Calculated properties

r2SCAN+rVV10 gives SiH4 adsorbed on buckled-dimer p(2×2) phase of the clean (100) face of silicon (1.18 nm² surface unit cell) an E_ads of the molecule (negative = bound) of -0.43 eV.

RPBE//r2SCAN+rVV10 predicts that diethyl disulfide adsorbed on clean molybdenum (110) surface (1.12 nm² surface unit cell) (remark: not checked against measurements) has an E_ads of the molecule (negative = bound) of -0.69 eV.

r2SCAN+rVV10 predicts that tetraisopropoxohafnium adsorbed on a full inhibitor layer of butanethiol (bound by BuSH → C4H9S* + ½ H2; 6.1 per nm²), less one molecule per cell, on clean copper (111) surface (1.48 nm² surface unit cell) (remark: not checked against measurements) has an E_ads of the molecule (negative = bound) of -0.91 eV.

r2SCAN+rVV10 predicts that Mo(CO)6 adsorbed on a full inhibitor layer of butylamine (bound by BuNH2 → C4H11N*; 1.7 per nm²), less one molecule per cell, on a-Si3N4 with 4.3 NH2/nm² and 4.3 NH/nm² (1.16 nm² surface unit cell) (remark: not checked against measurements; one patch of a glass that a learned potential made; the slab has a lower form) has an E_ads of the molecule (negative = bound) of -0.59 eV.

optB88-vdW//r2SCAN+rVV10 gives (2,4-dimethylpentadienyl)(ethylcyclopentadienyl)ruthenium adsorbed on OH-terminated amorphous SiO2 (4.1 OH nm⁻²) (1.45 nm² surface unit cell) (remark: not checked against measurements; one patch of a glass that a learned potential made; the slab has a lower form) an E_ads of the molecule (negative = bound) of -1.44 eV.

rev-vdW-DF2//r2SCAN+rVV10 gives (cyclopentadienyl)tris(dimethylamido)hafnium adsorbed on a full inhibitor layer of butyl(dimethylamino)dimethylsilane (bound by SiMe2(nBu)(NMe2) → SiC8H20N* + ½ H2; 2.0 per nm²), less one molecule per cell, on clean tungsten (110) surface (1.48 nm² surface unit cell) (remark: not checked against measurements; it binds more strongly between the inhibitors) an E_ads of the molecule (negative = bound) of -0.82 eV.

optB88-vdW//r2SCAN+rVV10 gives HfCl4 adsorbed on a full inhibitor layer of acetylacetone (enol) (bound by Hacac → C5H7O2* + ½ H2; 2.5 per nm²) on clean ruthenium (0001) surface (1.57 nm² surface unit cell) (remark: not checked against measurements) an E_ads of the molecule (negative = bound) of -1.26 eV.

ωB97M-V//r2SCAN+rVV10 gives Si2H6 adsorbed on OH-terminated amorphous Al2O3 (7.2 OH nm⁻²) (1.11 nm² surface unit cell) (remark: not checked against measurements; includes a surface proton's move; one patch of a glass that a learned potential made; the slab has a lower form) an E_ads of the molecule (negative = bound) of -0.74 eV.

optB88-vdW//r2SCAN+rVV10 gives bis(cyclopentadienyl)ruthenium adsorbed on a full inhibitor layer of pyridine (bound by pyridine → C5H4N* + ½ H2; 4.5 per nm²) on clean TiN (100) facet (1.78 nm² surface unit cell) (remark: not checked against measurements) an E_ads of the molecule (negative = bound) of -0.74 eV.

rev-vdW-DF2//r2SCAN+rVV10 gives butanethiol adsorbed on bare Ta(110) (1.23 nm² cell) (remark: this method missed its lab check on desorption) an E_ads of the molecule (negative = bound) of -1.77 eV.

r2SCAN+rVV10 gives pivalic acid adsorbed on OH-terminated amorphous HfO2 (6.7 OH nm⁻²) (1.19 nm² surface unit cell) (remark: not checked against measurements; one patch of a glass that a learned potential made) an E_ads of the molecule (negative = bound) of -1.57 eV.

ωB97M-V//r2SCAN+rVV10 gives aniline adsorbed on hydroxylated h-La2O3(0001) with 10.0 OH nm⁻² (1.20 nm² surface unit cell) (remark: not checked against measurements; includes a rearrangement of the surface; the slab has a lower form; the surface has many forms, and lower ones may exist) an E_ads of the molecule (negative = bound) of -1.14 eV.